Compound, Symmetry, Case, Method, Energy of formation [eV per atom]
RbAgCrF₆, F4̄3m, -, r²SCAN+U, -2.49
CuCoO₃, R32, -, r²SCANh, -0.96
P₃N₄H₂Br₇, Cm, -, r²SCAN+D4, -0.36
Mg₃O(CN₂)₂, P3̄m1, -, r2SCAN, -1.17
CsNb₂O₄, Pmm2, -, PBEsol, -2.46
FrMnF₃, P6₃/mmc, -, r²SCAN+U, -2.96
HfAuAl, P-6m2, no spin, r2SCAN, -0.59
MgPd₂Pb, Fm3̄m, -, r2SCAN, -0.47
AlH3TeO6, P1, -, r²SCAN+rVV10, -1.58
Cs₄AsI, Pmn2₁, -, r²SCAN+rVV10, -0.89
CaLa₂ZrO₆, P2₁/c, -, r2SCAN, -3.66
BaIrN, P6₃/mmc, -, r²SCAN+rVV10, -0.66
Ti₂NbAu, Fm3̄m, -, r2SCAN, -0.24
NaBa₁₁Nd₆Zn₃₆, Imm2, -, r2SCAN, -0.28
Mn3Ni3SbAs2, P-62m, -, r2SCAN, -0.32
RhBi₃, Pnma, -, PBE, -0.14